Relaxed structures from a DFT study of a Si vacancy near the interface of SiO2 on Si(001) (model 3)

They can include metastable forms and reference structures, such as a clean host or a free molecule. Learned potentials proposed many of the starting structures, and made any amorphous part.

A periodic cell (H6O69Si132, charge +2), relaxed in r2SCAN:
207
Lattice="10.8886 0 0 0 10.8886 0 0.5359 0.1607 30.0152" pbc="T T T"
O 2.813 8.159 0.167
O 8.336 2.661 0.261
Si 4.376 4.091 0.609
Si 1.656 7.069 0.595
Si 3.933 9.286 0.613
Si 1.267 1.246 0.689
Si 7.442 7.332 0.745
Si 9.125 9.062 0.703
Si 7.245 1.532 0.755
Si 9.451 3.738 0.821
Si 2.812 5.378 1.871
Si 5.576 8.162 1.944
Si 5.655 2.735 2.044
Si 8.315 5.478 1.964
Si 0.073 8.174 1.965
Si 2.812 10.883 1.966
Si 8.294 10.797 2.094
Si 0.06 2.581 2.183
Si 4.221 1.337 3.317
Si 1.49 4.046 3.333
Si 4.219 6.718 3.265
Si 1.449 9.52 3.335
Si 6.973 4.112 3.382
Si 9.709 6.745 3.37
Si 6.842 9.514 3.407
Si 9.63 1.222 3.499
Si 2.843 8.103 4.649
Si 2.855 2.683 4.704
Si 0.154 5.387 4.746
Si 5.552 5.409 4.735
Si 8.275 8.111 4.703
Si 8.282 2.683 4.762
Si 0.135 10.79 4.824
Si 5.524 10.877 4.765
Si 1.502 1.314 6.091
Si 6.912 1.327 6.112
Si 4.21 4.023 6.093
Si 9.675 4.019 6.095
Si 1.514 6.759 6.076
Si 6.927 6.757 6.084
Si 9.628 9.434 6.12
Si 4.172 9.461 6.064
Si 8.291 5.374 7.439
Si 5.548 8.113 7.44
Si 0.134 2.655 7.467
Si 5.557 2.66 7.485
Si 2.859 5.397 7.462
Si 11.016 8.081 7.464
Si 2.83 10.815 7.454
Si 8.276 10.83 7.467
Si 4.199 1.264 8.818
Si 9.656 1.292 8.828
Si 1.503 4.011 8.809
Si 6.936 4.025 8.817
Si 9.654 6.712 8.809
Si 4.215 6.756 8.838
Si 1.474 9.459 8.822
Si 6.906 9.459 8.811
Si 8.272 8.075 10.145
Si 2.869 2.652 10.17
Si 8.282 2.654 10.188
Si 5.593 5.385 10.188
Si 11.025 5.36 10.17
Si 2.837 8.113 10.208
Si 5.52 10.77 10.199
Si 11.011 10.81 10.196
Si 1.531 1.278 11.522
Si 6.899 1.259 11.501
Si 4.23 4.023 11.531
Si 9.681 3.991 11.54
Si 1.492 6.708 11.536
Si 9.622 9.415 11.503
Si 6.942 6.74 11.566
Si 4.198 9.415 11.641
Si 8.197 10.731 12.834
Si 5.544 2.627 12.912
Si 11.056 2.626 12.868
Si 2.887 5.376 12.905
Si 8.357 5.429 12.931
Si 10.958 8.033 12.86
Si 5.559 7.997 13.013
Si 2.859 10.86 12.974
Si 9.634 1.187 14.046
Si 7.211 3.779 14.063
Si 1.439 9.388 14.15
Si 1.521 4.006 14.219
Si 6.866 9.447 14.315
Si 4.22 1.351 14.399
Si 4.27 6.564 14.437
Si 9.678 6.75 14.389
Si 2.843 8.132 15.519
Si 10.914 10.706 15.469
Si 8.476 2.574 15.569
Si 11.136 5.373 15.635
Si 3.102 3.016 15.68
Si 8.245 8.132 15.688
Si 5.59 10.866 15.725
O 1.09 0.878 16.122
Si 4.314 4.912 16.384
Si 10.168 3.627 16.817
Si 1.843 6.569 16.923
Si 4.008 9.581 16.91
Si 7.267 1.138 16.971
Si 9.393 9.727 16.979
O 2.45 2.651 17.184
Si 0.934 2.029 17.261
O 5.566 4.457 17.341
O 3.157 5.642 17.311
Si 7.057 7.289 17.496
O 8.351 10.9 17.507
H 3.059 10.508 17.589
O 6.755 2.168 18.136
H 9.648 3.957 18.156
O 10.074 8.96 18.245
O 1.179 7.17 18.273
Si 5.428 8.617 18.453
O 0.446 1.274 18.599
Si 6.314 3.677 18.584
O 7.61 4.567 19.005
Si 10.728 7.681 19.024
O 9.69 6.427 19.063
O 5.977 9.978 19.201
Si 8.093 6.117 19.257
O 4.853 7.618 19.618
O 5.331 3.525 19.841
Si 10.894 1.343 20.162
O 9.286 1.235 20.42
O 4.679 1.021 20.497
O 11.165 8.219 20.476
O 0.503 2.777 20.683
Si 5.608 10.606 20.657
O 7.785 6.485 20.805
O 0.663 10.905 20.84
Si 4.603 2.577 20.943
O 3.069 3.006 21.009
Si 4.599 7.857 21.21
O 6.986 0.171 21.343
O 1.561 5.135 21.367
Si 10.896 9.525 21.403
Si 8.567 0.294 21.548
O 3.085 7.398 21.521
O 4.84 9.442 21.496
O 9.282 9.727 21.466
Si 1.64 3.507 21.568
O 5.604 6.968 22.108
Si 2.345 6.196 22.31
Si 7.071 6.302 22.251
O 5.33 2.738 22.375
O 7.01 4.733 22.648
O 0.625 9.268 22.856
O 8.815 0.897 23.02
O 1.331 3.041 23.076
O 3.474 5.314 23.071
Si 6.215 3.562 23.444
O 1.385 6.819 23.438
O 7.859 7.093 23.418
H 1.827 3.407 23.816
Si 0.703 8.159 24.02
O 7.176 2.535 24.237
Si 8.079 1.203 24.42
O 10.141 7.744 24.533
O 5.279 4.256 24.572
Si 3.912 5.105 24.604
Si 8.651 7.261 24.815
O 7.171 10.808 24.881
O 1.527 8.783 25.241
O 2.708 4.225 25.263
O 4.097 6.527 25.338
O 9.256 1.479 25.494
O 8.677 5.821 25.58
O 5.455 8.809 25.69
O 7.989 8.407 25.751
Si 6.881 9.574 25.901
O 0.74 2.671 26.121
H 2.977 10.681 26.076
Si 4.58 7.638 26.412
Si 2.247 9.482 26.497
Si 10.139 2.22 26.611
Si 2.011 3.563 26.561
O 9.372 3.597 27.018
Si 8.958 5.167 27.031
O 3.297 8.369 27.085
O 3.102 2.622 27.291
O 5.276 4.155 27.41
O 6.897 10.204 27.402
O 5.452 6.834 27.533
O 1.605 4.765 27.556
O 1.139 9.922 27.606
O 10.159 6.02 27.745
O 10.346 1.143 27.823
O 5.345 1.448 27.751
O 7.606 5.297 27.903
Si 4.539 2.824 27.986
Si 6.019 5.431 28.104
Si 6.126 0.227 28.476
Si 0.575 5.497 28.549
Si 11.009 10.739 28.552
O 9.895 9.704 29.153
O 1.389 6.686 29.291
H 7.678 7.257 29.333
O 5.088 10.176 29.306
O 7.198 0.903 29.48
O 4.363 3.113 29.581
O 10.939 4.411 29.627
H 2.339 2.321 29.696
O 5.728 5.351 29.714
O 0.872 0.323 29.911

A periodic cell (H6O69Si132, charge -2), relaxed in r2SCAN:
207
Lattice="10.8886 0 0 0 10.8886 0 0.5359 0.1607 30.0152" pbc="T T T"
O 2.824 8.172 0.144
O 8.333 2.679 0.247
Si 4.413 4.101 0.639
Si 1.67 7.083 0.617
Si 3.944 9.296 0.625
Si 1.294 1.278 0.724
Si 9.155 9.087 0.747
Si 7.256 1.544 0.783
Si 9.442 3.752 0.844
Si 7.467 7.36 0.777
Si 2.827 5.389 1.859
Si 8.331 5.495 1.98
Si 0.101 8.186 1.979
Si 5.585 8.185 1.951
Si 2.833 10.897 1.973
Si 5.681 2.751 2.061
Si 8.305 10.822 2.106
Si 0.047 2.593 2.192
Si 4.234 1.359 3.337
Si 1.499 4.06 3.337
Si 4.23 6.734 3.28
Si 6.992 4.132 3.415
Si 9.725 6.764 3.39
Si 1.466 9.54 3.363
Si 6.85 9.537 3.424
Si 9.637 1.236 3.537
Si 2.865 2.707 4.71
Si 5.56 5.427 4.743
Si 2.857 8.121 4.657
Si 8.285 8.134 4.71
Si 8.296 2.702 4.782
Si 0.17 5.403 4.755
Si 0.15 10.813 4.838
Si 5.537 10.899 4.78
Si 1.514 1.343 6.11
Si 6.921 1.353 6.138
Si 4.216 4.049 6.112
Si 9.687 4.041 6.119
Si 1.525 6.78 6.093
Si 6.932 6.781 6.096
Si 4.182 9.483 6.084
Si 9.637 9.457 6.138
Si 8.294 5.399 7.449
Si 0.148 2.68 7.485
Si 5.566 2.692 7.499
Si 2.866 5.42 7.478
Si 5.561 8.138 7.455
Si 11.018 8.101 7.473
Si 2.845 10.849 7.465
Si 8.286 10.851 7.486
Si 4.211 1.302 8.841
Si 9.661 1.323 8.85
Si 1.507 4.045 8.837
Si 6.947 4.052 8.845
Si 9.653 6.736 8.827
Si 1.478 9.49 8.826
Si 6.91 9.483 8.839
Si 4.223 6.783 8.858
Si 2.887 2.695 10.194
Si 8.296 2.68 10.217
Si 5.602 5.418 10.213
Si 11.002 5.371 10.188
Si 8.268 8.088 10.174
Si 2.837 8.152 10.21
Si 5.545 10.821 10.216
Si 11.018 10.836 10.205
Si 1.536 1.314 11.531
Si 6.887 1.32 11.549
Si 1.472 6.744 11.521
Si 9.62 9.446 11.518
Si 4.262 4.044 11.573
Si 9.651 4.048 11.597
Si 6.962 6.739 11.622
Si 4.202 9.471 11.635
Si 8.216 10.776 12.849
Si 11.065 2.663 12.869
Si 2.892 5.449 12.871
Si 10.935 8.046 12.872
Si 5.647 2.736 12.979
Si 8.257 5.333 13.033
Si 5.54 8.042 12.992
Si 2.876 10.914 12.983
Si 9.611 1.274 14.089
Si 1.415 9.441 14.127
Si 1.565 4.055 14.187
Si 6.869 9.463 14.307
Si 4.239 1.454 14.38
Si 4.226 6.665 14.42
Si 9.619 6.747 14.375
Si 6.798 4.163 14.493
Si 10.886 10.735 15.417
Si 8.376 2.673 15.479
Si 2.809 8.213 15.503
Si 11.154 5.396 15.592
Si 3.235 3.221 15.669
Si 8.132 8.056 15.728
Si 5.593 10.92 15.692
O 1.09 0.823 16.172
Si 4.625 5.146 16.404
Si 10.144 3.627 16.726
Si 7.316 1.157 16.927
Si 1.9 6.57 16.879
Si 4.019 9.635 16.898
Si 9.36 9.678 16.888
O 2.462 2.744 17.102
Si 0.965 2.089 17.175
Si 6.658 6.923 17.242
O 3.263 5.745 17.279
O 8.37 10.88 17.454
O 5.345 4.179 17.581
H 3.118 10.572 17.629
H 9.735 3.989 18.101
O 6.804 2.029 18.228
O 1.133 7.088 18.239
O 10.1 8.983 18.189
Si 5.411 8.512 18.372
O 0.533 1.417 18.604
Si 6.323 3.524 18.664
O 9.541 6.462 18.914
Si 10.662 7.636 18.909
O 7.612 4.468 19.002
Si 7.944 6.081 19.089
O 6.027 9.815 19.229
O 4.737 7.575 19.575
Si 10.926 1.288 20.118
O 5.506 3.352 20.055
O 9.315 1.155 20.389
O 11.079 8.107 20.415
O 4.685 0.871 20.587
O 7.717 6.428 20.703
Si 5.645 10.464 20.653
O 0.676 10.793 20.714
O 0.503 2.635 20.864
Si 4.641 2.426 21.033
O 3.108 2.893 21.037
Si 4.561 7.763 21.161
Si 10.912 9.433 21.314
O 1.573 5.007 21.422
O 7.012 10.963 21.354
Si 8.592 0.241 21.525
O 3.045 7.329 21.545
O 4.881 9.318 21.535
O 9.317 9.681 21.523
Si 1.693 3.382 21.635
O 5.536 6.815 22.045
Si 7.028 6.199 22.137
Si 2.333 6.112 22.324
O 5.266 2.592 22.531
O 6.989 4.627 22.572
O 0.723 9.185 22.75
O 8.818 0.899 22.991
O 3.475 5.26 23.104
O 1.474 2.948 23.177
O 7.777 6.988 23.355
Si 6.219 3.508 23.454
O 1.356 6.725 23.456
H 1.988 3.37 23.871
Si 0.68 8.108 23.939
O 7.219 2.534 24.278
Si 8.12 1.197 24.405
O 10.064 7.771 24.354
O 5.34 4.278 24.589
Si 3.959 5.102 24.622
Si 8.609 7.226 24.71
O 7.217 10.803 24.89
O 1.432 8.715 25.22
O 2.777 4.231 25.331
O 4.136 6.547 25.312
O 9.323 1.472 25.459
O 8.731 5.815 25.523
O 7.955 8.361 25.68
O 5.447 8.845 25.724
Si 6.9 9.569 25.902
H 2.912 10.628 25.958
O 0.774 2.69 26.156
Si 4.576 7.65 26.411
Si 2.187 9.448 26.439
Si 10.162 2.226 26.604
Si 2.052 3.567 26.612
O 9.368 3.599 26.976
Si 8.982 5.179 26.989
O 3.257 8.358 27.037
O 3.134 2.607 27.33
O 5.301 4.151 27.407
O 6.945 10.195 27.404
O 5.43 6.835 27.537
O 1.643 4.768 27.602
O 1.108 9.928 27.552
O 5.387 1.437 27.738
O 10.196 6.012 27.699
O 10.343 1.15 27.814
O 7.617 5.341 27.835
Si 4.585 2.813 28.007
Si 6.035 5.438 28.102
Si 6.162 0.217 28.49
Si 0.585 5.507 28.571
Si 11.029 10.756 28.554
O 9.93 9.735 29.183
O 1.38 6.707 29.302
O 5.109 10.165 29.29
H 7.718 7.284 29.357
O 7.22 0.907 29.488
O 4.435 3.104 29.592
O 10.913 4.421 29.617
O 5.771 5.345 29.704
O 0.966 0.367 29.843
H 2.378 2.4 29.778

A periodic cell (H6O69Si132, charge -2), relaxed in r2SCAN:
207
Lattice="10.8886 0 0 0 10.8886 0 0.5359 0.1607 30.0152" pbc="T T T"
O 2.805 8.165 0.147
O 8.319 2.669 0.247
Si 4.375 4.097 0.644
Si 1.652 7.077 0.626
Si 3.921 9.29 0.631
Si 1.266 1.269 0.731
Si 9.125 9.073 0.738
Si 7.234 1.542 0.786
Si 7.441 7.349 0.776
Si 9.427 3.739 0.852
Si 2.799 5.383 1.866
Si 5.56 8.176 1.947
Si 8.306 5.481 1.971
Si 0.069 8.176 1.97
Si 2.804 10.883 1.972
Si 5.651 2.741 2.052
Si 8.278 10.807 2.096
Si 10.915 2.581 2.201
Si 4.208 1.346 3.329
Si 1.475 4.048 3.34
Si 4.205 6.725 3.276
Si 6.964 4.118 3.404
Si 9.697 6.75 3.381
Si 1.436 9.523 3.356
Si 6.826 9.524 3.417
Si 9.609 1.216 3.53
Si 2.827 8.104 4.643
Si 2.839 2.689 4.698
Si 0.137 5.387 4.743
Si 5.53 5.41 4.728
Si 8.258 8.117 4.693
Si 8.265 2.684 4.763
Si 0.12 10.792 4.826
Si 5.508 10.882 4.766
Si 1.486 1.322 6.093
Si 6.893 1.334 6.122
Si 4.185 4.033 6.096
Si 9.658 4.018 6.101
Si 1.492 6.763 6.079
Si 6.908 6.758 6.077
Si 9.608 9.435 6.124
Si 4.153 9.462 6.065
Si 8.268 5.374 7.428
Si 5.529 8.106 7.425
Si 2.814 10.824 7.442
Si 5.539 2.679 7.475
Si 11.004 2.654 7.465
Si 2.821 5.393 7.456
Si 10.987 8.082 7.459
Si 8.256 10.828 7.465
Si 4.181 1.286 8.801
Si 9.635 1.295 8.831
Si 1.464 4.016 8.825
Si 6.923 4.028 8.827
Si 9.625 6.708 8.807
Si 4.185 6.751 8.822
Si 6.885 9.442 8.805
Si 1.449 9.471 8.81
Si 2.847 2.654 10.168
Si 8.273 2.654 10.2
Si 10.957 5.343 10.183
Si 5.56 5.389 10.177
Si 2.808 8.117 10.177
Si 8.245 8.056 10.153
Si 5.512 10.79 10.152
Si 10.989 10.815 10.195
Si 6.882 1.242 11.489
Si 1.5 1.297 11.531
Si 4.234 3.997 11.534
Si 1.438 6.721 11.499
Si 9.604 9.405 11.499
Si 9.608 4.014 11.612
Si 6.896 6.725 11.583
Si 4.16 9.472 11.571
Si 2.861 5.403 12.826
Si 8.211 10.736 12.833
Si 5.558 2.568 12.889
Si 11.064 2.661 12.896
Si 10.911 8.014 12.867
Si 5.532 8.11 12.922
Si 8.197 5.348 13.007
Si 2.808 10.831 12.959
Si 9.655 1.185 14.065
Si 1.551 4.085 14.231
Si 1.398 9.366 14.17
Si 6.923 3.825 14.343
Si 9.583 6.708 14.347
Si 4.087 6.828 14.264
Si 6.875 9.457 14.319
Si 4.181 1.316 14.356
O 4.93 5.964 15.39
Si 8.478 2.528 15.521
Si 10.935 10.717 15.459
Si 3.211 3.091 15.627
Si 11.142 5.476 15.616
Si 2.669 8.067 15.611
Si 8.241 8.115 15.701
Si 5.575 10.865 15.725
Si 5.197 4.425 15.862
O 1.138 0.875 16.117
Si 10.193 3.647 16.712
Si 4.018 9.499 16.882
Si 9.435 9.677 16.934
Si 7.338 1.094 16.978
O 2.54 2.69 17.116
Si 1.945 6.319 17.06
Si 1.008 2.093 17.181
O 5.65 4.216 17.421
Si 7.024 7.132 17.428
O 8.39 10.829 17.51
H 3.158 10.436 17.666
H 9.716 3.961 18.077
O 10.123 8.941 18.231
O 6.916 2.04 18.266
O 1.219 7.141 18.335
Si 5.495 8.518 18.38
O 0.551 1.386 18.583
Si 6.463 3.558 18.656
Si 10.756 7.652 19.004
O 7.697 4.514 19.106
O 9.721 6.402 19.109
Si 8.108 6.12 19.223
O 5.955 9.921 19.178
O 4.871 7.581 19.612
O 5.474 3.428 19.931
Si 10.942 1.358 20.11
O 9.331 1.244 20.383
O 11.153 8.206 20.49
O 4.663 0.959 20.561
Si 5.627 10.553 20.617
O 0.527 2.751 20.76
O 7.8 6.47 20.812
O 0.688 10.899 20.782
Si 4.644 2.523 20.968
O 3.122 3.016 20.995
Si 4.629 7.824 21.181
O 7.009 0.171 21.285
O 1.58 5.115 21.391
Si 10.916 9.532 21.364
Si 8.584 0.32 21.497
O 3.104 7.398 21.532
O 4.908 9.395 21.521
O 9.309 9.76 21.492
Si 1.694 3.488 21.577
O 5.589 6.904 22.112
Si 7.072 6.269 22.224
Si 2.353 6.202 22.304
O 5.301 2.69 22.449
O 7.016 4.699 22.659
O 0.659 9.303 22.833
O 8.784 0.953 22.978
O 1.443 3.02 23.104
O 3.466 5.322 23.097
O 1.378 6.83 23.425
O 7.821 7.065 23.429
Si 6.208 3.551 23.463
H 1.933 3.429 23.824
Si 0.698 8.181 23.98
O 7.168 2.54 24.29
Si 8.089 1.214 24.401
O 10.118 7.781 24.469
O 5.286 4.275 24.591
Si 3.922 5.125 24.619
Si 8.646 7.264 24.792
O 7.207 10.804 24.879
O 1.5 8.775 25.235
O 2.722 4.255 25.301
O 4.109 6.552 25.341
O 9.29 1.487 25.456
O 8.719 5.833 25.572
O 5.465 8.828 25.709
O 7.992 8.402 25.753
Si 6.899 9.584 25.913
H 2.951 10.679 26.047
O 0.75 2.685 26.132
Si 4.584 7.655 26.424
Si 2.223 9.484 26.486
Si 10.144 2.224 26.602
Si 2.018 3.575 26.588
O 9.363 3.598 26.994
Si 8.966 5.174 27.028
O 3.289 8.385 27.071
O 3.109 2.624 27.3
O 5.276 4.16 27.412
O 6.909 10.224 27.405
O 5.444 6.84 27.543
O 1.603 4.766 27.586
O 1.118 9.931 27.586
O 5.344 1.448 27.749
O 10.167 6.013 27.748
O 10.332 1.138 27.801
O 7.6 5.311 27.871
Si 4.547 2.827 28.004
Si 6.017 5.435 28.119
Si 6.125 0.232 28.498
Si 0.571 5.497 28.588
Si 11.006 10.75 28.563
O 9.903 9.721 29.171
O 1.38 6.692 29.306
O 5.083 10.17 29.299
H 7.682 7.274 29.358
O 7.191 0.919 29.487
O 4.378 3.121 29.586
O 10.917 4.403 29.636
O 5.736 5.345 29.717
H 2.345 2.372 29.766
O 0.906 0.365 29.873

A periodic cell (H6O69Si132, charge -2), relaxed in r2SCAN:
207
Lattice="10.8886 0 0 0 10.8886 0 0.5359 0.1607 30.0152" pbc="T T T"
O 2.818 8.183 0.131
O 8.33 2.693 0.229
Si 4.4 4.104 0.625
Si 1.662 7.095 0.597
Si 3.938 9.302 0.62
Si 1.289 1.274 0.715
Si 9.143 9.087 0.734
Si 7.255 1.554 0.761
Si 9.437 3.764 0.832
Si 7.456 7.363 0.762
Si 2.816 5.399 1.833
Si 5.579 8.19 1.939
Si 2.833 0.017 1.965
Si 5.679 2.757 2.036
Si 8.323 5.503 1.968
Si 0.095 8.195 1.959
Si 8.3 10.831 2.084
Si 0.047 2.603 2.174
Si 4.239 1.371 3.316
Si 1.496 4.075 3.314
Si 4.218 6.737 3.257
Si 1.459 9.547 3.345
Si 6.983 4.136 3.394
Si 9.721 6.775 3.369
Si 6.848 9.549 3.402
Si 9.634 1.243 3.514
Si 2.852 8.127 4.635
Si 2.871 2.727 4.677
Si 0.168 5.417 4.73
Si 5.546 5.429 4.715
Si 8.285 8.148 4.686
Si 8.293 2.71 4.757
Si 0.149 10.825 4.818
Si 5.539 10.911 4.757
Si 6.921 6.788 6.049
Si 4.182 9.494 6.049
Si 1.524 1.367 6.065
Si 6.923 1.361 6.117
Si 4.21 4.059 6.1
Si 9.685 4.054 6.085
Si 1.519 6.791 6.075
Si 9.636 9.469 6.121
Si 0.163 2.701 7.438
Si 8.282 5.414 7.398
Si 5.563 8.144 7.41
Si 2.849 10.872 7.416
Si 5.571 2.699 7.48
Si 2.854 5.432 7.466
Si 11.018 8.115 7.458
Si 8.29 10.866 7.47
Si 4.219 1.295 8.811
Si 9.696 1.344 8.802
Si 1.487 4.057 8.827
Si 6.962 4.066 8.809
Si 9.628 6.742 8.784
Si 4.22 6.81 8.819
Si 1.486 9.533 8.782
Si 6.916 9.47 8.802
Si 2.878 2.679 10.153
Si 8.356 2.712 10.162
Si 5.603 5.438 10.153
Si 10.948 5.389 10.161
Si 8.281 8.1 10.16
Si 2.848 8.211 10.159
Si 5.554 10.793 10.178
Si 11.028 10.861 10.182
Si 6.987 1.277 11.411
Si 1.401 6.846 11.397
Si 1.536 1.322 11.534
Si 4.255 4.054 11.477
Si 9.64 9.472 11.504
Si 9.646 4.061 11.644
Si 6.944 6.754 11.581
Si 4.207 9.484 11.652
Si 2.797 5.51 12.644
Si 5.718 2.665 12.744
Si 8.256 10.798 12.839
Si 0.236 2.698 12.907
Si 10.965 8.116 12.883
Si 8.202 5.378 13.043
Si 5.54 8.013 12.993
Si 2.889 10.945 13.01
Si 9.698 1.249 14.116
Si 1.692 4.148 14.144
Si 1.493 9.427 14.237
Si 4.338 1.575 14.257
Si 4.15 6.496 14.259
Si 9.602 6.807 14.342
Si 6.881 9.484 14.284
Si 6.766 3.979 14.39
Si 4.068 3.943 15.032
Si 8.419 2.646 15.479
Si 11.126 5.422 15.504
Si 2.893 8.044 15.542
Si 11.052 10.841 15.552
Si 5.586 10.967 15.631
Si 8.241 8.2 15.74
O 1.245 1.07 16.166
Si 10.145 3.697 16.718
Si 4.074 9.593 16.84
Si 7.285 1.185 16.902
Si 1.726 6.551 16.929
Si 9.425 9.812 16.965
Si 6.781 7.041 17.218
Si 0.979 2.206 17.305
Si 3.509 4.062 17.278
H 3.062 10.468 17.504
O 8.351 10.956 17.479
O 2.776 5.485 17.605
O 2.422 2.882 17.693
H 9.673 4.135 18.048
O 6.699 2.059 18.162
O 4.849 3.984 18.198
O 0.988 7.279 18.187
O 9.942 9.07 18.345
Si 5.469 8.546 18.368
O 0.349 1.34 18.553
Si 6.222 3.438 18.858
O 7.44 4.504 18.94
O 9.506 6.451 18.965
Si 10.542 7.698 18.973
Si 7.892 6.095 19.088
O 5.968 9.868 19.275
O 4.765 7.574 19.539
Si 10.897 1.26 20.115
O 5.814 3.086 20.384
O 9.301 1.183 20.469
O 11.001 8.1 20.489
O 7.698 6.347 20.729
Si 5.626 10.414 20.748
O 0.658 10.774 20.712
O 4.603 0.777 20.826
O 0.609 2.598 20.774
O 3.221 2.967 21.035
Si 4.564 7.688 21.129
Si 4.685 2.337 21.24
O 1.567 4.975 21.412
Si 10.895 9.444 21.374
O 7 10.945 21.413
O 3.031 7.283 21.485
Si 8.57 0.276 21.603
Si 1.754 3.355 21.598
O 4.934 9.204 21.595
O 9.318 9.73 21.65
O 5.486 6.676 21.997
Si 6.992 6.118 22.152
Si 2.318 6.093 22.304
O 6.976 4.557 22.637
O 5.176 2.538 22.782
O 0.754 9.204 22.789
O 8.758 0.997 23.042
O 1.526 2.87 23.125
O 3.451 5.255 23.113
O 1.337 6.717 23.425
O 7.69 6.958 23.367
Si 6.19 3.507 23.589
H 2.014 3.296 23.836
Si 0.652 8.082 23.938
O 10.011 7.747 24.261
O 7.19 2.564 24.449
Si 8.088 1.217 24.481
Si 3.916 5.133 24.639
O 5.334 4.376 24.666
Si 8.572 7.211 24.688
O 7.195 10.799 24.903
O 2.748 4.225 25.323
O 4.035 6.588 25.32
O 1.348 8.624 25.281
O 9.307 1.438 25.526
O 8.727 5.809 25.51
O 7.947 8.353 25.67
O 5.434 8.837 25.719
H 2.826 10.601 25.845
Si 6.887 9.555 25.904
O 0.755 2.688 26.161
Si 4.539 7.667 26.415
Si 2.139 9.441 26.423
Si 10.151 2.233 26.641
Si 2.035 3.565 26.61
O 9.354 3.608 26.988
Si 8.968 5.188 26.983
O 3.245 8.408 27.052
O 3.121 2.605 27.322
O 5.293 4.141 27.409
O 6.935 10.179 27.408
O 5.392 6.828 27.522
O 1.096 9.968 27.546
O 1.632 4.772 27.596
O 5.373 1.432 27.728
O 10.183 6.024 27.688
O 7.599 5.361 27.818
O 10.347 1.187 27.873
Si 4.571 2.808 28.003
Si 6.016 5.439 28.089
Si 6.157 0.218 28.482
Si 0.575 5.522 28.558
Si 11.018 10.764 28.571
O 9.914 9.731 29.167
O 1.373 6.727 29.277
H 7.706 7.288 29.342
O 5.107 10.174 29.291
O 7.223 0.918 29.463
O 4.416 3.101 29.587
O 10.908 4.442 29.611
H 2.35 2.368 29.73
O 5.757 5.349 29.692
O 0.95 0.332 29.88
